| crystal | symmetry | case | theory | result |
|---|---|---|---|---|
| monoclinic NbSe2Br2 | C2/m, monoclinic | sheet, 1 layer thick | DFT (LDA) | electron affinity (EA) 4.25 eV |
| Ti6CuAl5 | Cmmm | Nb substituting for Ti (next to 6 Al, 2 Cu and 4 Ti), 1 in 18 | hybrid DFT (HSE06) | electronic DOS in a window of about ±0.4 eV centered on the Fermi energy 0.604 states/eV per atom |
| orthorhombic MoPtPd | Imm2, orthorhombic | - | DFT-PBEsol | volume per atom 14.7 A^3/atom |
| orthorhombic YScPd | Pnma, orthorhombic | - | DFT-PBEsol | calculated energy band gap 0.00 eV |